Calculated properties

Q: What does LDA give for NbTaIn<sub>2</sub>O<sub>8</sub> (P2, monoclinic) (remark: doubtful: it includes the strain energy of another functional's geometry)?
A: The energy of formation is -2.66 eV per atom.

Task: estimate the PBEsol+D3(BJ) result for Zn<sub>3</sub>MgSe<sub>3</sub>Te (Amm2, orthorhombic) (remark: doubtful: it includes the strain energy of another functional's geometry).
Answer: energy of formation -0.66 eV per atom

Task: estimate the PBEsol result for Al<sub>3</sub>InPSb<sub>3</sub> (R3m, rhombohedral).
Answer: energy of formation -0.15 eV per atom

Q: What does HSE06 give for CoHf<sub>6</sub>S<sub>2</sub> (P-62m, hexagonal) (remark: doubtful: it includes the strain energy of another functional's geometry)?
A: The energy of formation is -0.63 eV per atom.